First-principles data

With r²SCAN+U, we obtain for WFeCa2O6 in #1 a hole mass 7° off [110] of 3.5 m_e and a m_h* (14° from c*) of 20 m_e.
With r2SCAN meta-GGA, we obtain for Sc2NiSn in P21/m a shear modulus G of 38.0 GPa, a Young's modulus of 99.3 GPa, a Poisson's ratio (μ) of 0.31, a ρ of 5.67 g/cm^3, a K of 79.5 GPa and a universal anisotropy index A^U of 3.3.